compound; space group; case; method; remark; result
Ba2Ag6In; P-3m1, No. 164; -; r²SCAN-L; -; enthalpy of formation -0.2 eV atom⁻¹
GaAlS3; -; neutral S vacancy (next to 3 Al and 1 Ga) in a sheet, 20-atom cell; r²SCAN+D3(BJ); doubtful; ionisation energy 6.4 eV